{"formula": "gaseous Hf(NHSi(NH2)3)(N(CH3)2)2Cp", "xc": "ωB97X-D3(BJ)", "permanent electric dipole moment (μ) [D]": 2.24}
{"formula": "gaseous GeMe3(NHiPr)", "xc": "PBE0-D3(BJ)", "magnitude of the dipole moment [D]": 0.67, "energy of the highest-lying occupied molecular orbital [eV]": -6.19, "calculated HOMO–LUMO gap [eV]": 5.90, "zero-point vibrational energy [kJ mol⁻¹]": 578.2, "S°(298 K) [J/(mol K)]": 478, "strongest IR band position (harmonic) [1/cm]": 835}
{"formula": "gaseous MnMe(CO)", "case": "name: carbonyl(methyl)manganese", "xc": "ωB97M-V without VV10//ωB97X-D3(BJ)", "remark": "a structure keeps a stray imaginary mode", "magnitude of the dipole moment [D]": 0.05}
{"formula": "isolated F⁰–Ba⁰ atom pair", "case": "lowest electronic state found, positive if the Ba end is positive", "xc": "scalar-relativistic r2SCAN", "electric dipole moment μ(r = 1.8 Å) [D]": 0.43}